First-principles data

Crystal  Symmetry  System  Theory  Incompressibility [GPa]
PbVO3  Pnma  on the lattice of CaVO3  PET-OMAD-S (machine-learned potential)  282
CdLi5  P-62m  -  PET-MAD-S 1.6 (machine-learned potential)  19
La4AsSe7  P-4m2  -  r2SCAN  72
Sc5Ag4Zn  P4/mmm  -  r2SCAN  87